Simulation summary

When orthorhombic tantalum tungsten silicide (Ta₂WSi₆) [C222] is calculated with SevenNet-0 (machine-learned potential), the lowest Γ-point phonon frequency excluding acoustic modes (imaginary reported as negative) is 71.59 cm⁻¹.
When orthorhombic ruthenium platinum oxide (RuPtO₄) [Cmmm] (+2.4% (001) biaxial strain, out-of-plane dimension fixed) is calculated with hybrid DFT (HSE06) (remark: doubtful: the run may have ended in a false, metastable or unconverged electronic or spin state; without LO-TO splitting), the ω_max(Γ) is 705 cm⁻¹.
When Pb2Zn2S3Te [R3m] is calculated with SevenNet-l3i5 (machine-learned potential) (remark: without LO-TO splitting), the ω_max(Γ) is 277 cm⁻¹.
When rhombohedral BrFISc [R3m] is calculated with rVV10, the elastic stiffness c33 is 38.04 GPa, the elastic stiffness c44 is 6.72 GPa and the Poisson's ratio ν_H in the Hill approximation is 0.332.
When monoclinic ordered CdS₀.₂₅Se₀.₇₅ [Cm] is calculated with DFT-PBEsol, the volume per atom is 27.2 Å³ per atom.
We ran MACE-MPA-0 (machine-learned potential) on rhombohedral CSbTa₆ [R-3] (remark: without LO-TO splitting) and found that its ω_max(Γ) is 528 cm⁻¹.
When D03-ordered triiron aluminide ((001) plane strained biaxially by +1%) is calculated with SevenNet-0 (machine-learned potential) (remark: without LO-TO splitting), the ω_max(Γ) is 335 cm⁻¹.
We ran vdW-DF-C09 on hexagonal Br₂HLu [P6₃/mmc] and found that its ΔE_f is -1.84 eV atom⁻¹.
When trigonal S₃SeVW [P3m1] is calculated with r2SCAN+D3(BJ) (remark: without LO-TO splitting), the ω_max(Γ) is 441 cm⁻¹.
When Sc2TeS [P63/mmc] (-1.2% biaxial strain in the (0001) plane) is calculated with OFR2, the density of states N(E) averaged over approximately E_F ± 0.2 eV is 0.325 states/eV per atom, the E_strain is 2.724 meV per atom and the average in-plane normal stress (+ tensile, − compressive) is -1.766 GPa.
We ran vdW-DF3-opt2 on monoclinic AlAs₂In₂Sb [Cm] and found that its volume per atom is 28.8 Å³ per atom.
When orthorhombic Br₂O₄Sr [Ccce] is calculated with r2SCAN+D3(BJ), the volume per atom is 16.9 Å³ per atom.
We ran GW (G0W0@PBEsol) on CaSr3S4 [P4/mmm] and found that its calculated band gap is 3.94 eV.
We ran DFT (LDA) on monoclinic Ag₂GeHgSe₃Te [Cm] and found that its volume per atom is 26.8 Å³ per atom.
When α-TeO2 [P41212] (-3% biaxial strain in the (110) plane, other dimensions held) is calculated with hybrid DFT (HSE06), the calculated band gap is 3.98 eV. As measured, unstrained TeO2 (P41212) has an optical gap of 3.5 eV.
When trigonal indium bismuth selenide (In₂Bi₂Se₅) [P-3m1] ((0001) plane strained biaxially by -1.5%) is calculated with SevenNet-0+D3(BJ) (machine-learned potential) (remark: without LO-TO splitting), the ω_max(Γ) is 164 cm⁻¹.
When cubic intermetallic Nb₂CrMn [Fm-3m] is calculated with DFT (r2SCAN) (remark: doubtful), the average band velocity magnitude at E_F is 3.978 10⁵ m/s.
We ran DFT (LDA) on rhombohedral barium strontium zinc germanide (BaSrZnGe) [R3m] and found that its density of states N(E) averaged over approximately E_F ± 0.2 eV is 0.487 states/eV per atom and its average band velocity magnitude at E_F is 2.882 10⁵ m/s.
We ran SOGGA on monoclinic O₈P₂SrTi [C2/m] and found that its calculated minimum direct band gap is 2.649 eV.
When monoclinic GeMg₄S₃Se₂ [Cm] is calculated with DFT (r2SCAN), the average ε_∞ is 9.413 and the n_∞ (orientational average) is 3.068.
We ran DFT-PBEsol on cubic double perovskite barium zinc tungstate ((110) plane strained biaxially by +3.6%) and found that its E_strain is 25.32 meV per atom and its average in-plane normal stress (+ tensile, − compressive) is 8.079 GPa.
When tetragonal barium lanthanum neodymium nitride (Ba₄LaNd₃N₄) [I4mm] is calculated with DFT-PBEsol, the volume per atom is 28.6 Å³ per atom.
When ZrTeS4 [P2/m] (+3.6% shear strain between [100] and [010]) is calculated with r2SCAN+D3(BJ) (remark: without LO-TO splitting), the ω_max(Γ) is 318 cm⁻¹.
When CsTlSnCl5Br [Imm2] is calculated with hybrid DFT (HSE06), the calculated band gap is 3.63 eV.